- Y₂Hf₂N₃ (C2/m, no. 12): PBEsol ΔHf -1.6 eV per atom
- Zr₃Fe₂Cu (P4/mmm, no. 123): PBEsol (remark: without LO-TO splitting) highest-frequency Γ mode without LO–TO splitting 231 cm^-1
- Al₂SnTe (I4̄2d, no. 122): r²SCAN bulk modulus B 47 GPa
- HfCo6Zn5 (Cmmm): MACE-MPA-0 (machine-learned potential) ΔHf -0.1 eV per atom
- Pb₂Sn₂HgS₅ (Cm, no. 8), (010)-oriented surface, 6.2 Å film: HSE06 mean NN distance 2.524 Å, slab thickness between the outermost nuclei 5.775 Å, shortest nearest-neighbor distance 2.302 Å
- Rb₂Na₂ThO₄ (C2/m, no. 12), substitutional Pb impurity at the Na site (Pb_{Na}), 1 in 6: r2SCANh theoretical largest spacing between adjacent energy levels near the Fermi level 2.135 eV, theoretical highest occupied to lowest unoccupied eigenvalue gap 0.806 eV, total spin moment ms of the cell 1 Bohr magnetons, largest local magnetic moment (spin contribution) 0.027 Bohr magnetons
- Mo₃S₂SeTe₃ (Cm, no. 8): rVV10 theoretical largest spacing between adjacent energy levels near the Fermi level 0.630 eV, theoretical highest occupied to lowest unoccupied eigenvalue gap 0.630 eV
- Ta₄FeRh (P4/mcc, no. 124): PBEsol V/N 16 Å³/atom